Simulation summary

Q: What does DFT-HSE06 give for Ge_Y-H_i in bixbyite yttrium oxide (+1 charge state, spin-1/2, at the Y site with 6 O neighbors at an average distance of 2.28 Å, near-C1 symmetry) (remark: this charge is never the stable one)?
A: The net spin on all the Ge atoms is 0.35 electrons, the net spin on all the H atoms is 0.16 electrons, the net spin on all the O atoms is 0.47 electrons and the net spin on all the Y atoms is 0.02 electrons.

Q: What does r2SCAN on HSE06 geometries give for V_Ge-H_i in diamond-cubic germanium [Fd-3m] (experimental lattice parameters, q = -2, S = 1/2, approximately Cs symmetry) (remark: probably depends on the cell's size; sensitive to the k-mesh)?
A: The net spin on all the Ge atoms is 0.98 electrons and the net spin on all the H atoms is 0.02 electrons.